DFT results

LAK predicts that Li2Sn5 [#127] (r2SCAN-relaxed structure) has a ballistic conductance per unit area across the (001) plane of 0.623 ×10¹⁵ S/m², a ballistic conductance per unit area across the (100) plane of 0.675 ×10¹⁵ S/m², a ballistic conductance per unit area across the (110) plane of 0.615 ×10¹⁵ S/m², a ballistic conductance per unit area across the (101) plane of 0.653 ×10¹⁵ S/m² and a ballistic conductance per unit area across the (111) plane of 0.676 ×10¹⁵ S/m².
RPBE predicts that LiRh3 [#44] (remark: not checked against measurements) has a ballistic conductance per unit area across the (111) plane of 1.26 ×10¹⁵ S/m² and a mean ballistic G/A, averaged over all planes of 1.11 ×10¹⁵ S/m².
DFT (PBEsol) predicts that C14 YOs2 [P63/mmc] (remark: not checked against measurements; the lattice has imaginary phonons at 295 K in one or more functionals) has a ballistic conductance per unit area across the (0001) plane of 0.902 ×10¹⁵ S/m², a ballistic conductance per unit area across the (10-10) plane of 0.623 ×10¹⁵ S/m², a ballistic conductance per unit area across the (11-20) plane of 0.632 ×10¹⁵ S/m², a ballistic conductance per unit area across the (10-11) plane of 0.743 ×10¹⁵ S/m² and a mean ballistic G/A, averaged over all planes of 0.765 ×10¹⁵ S/m².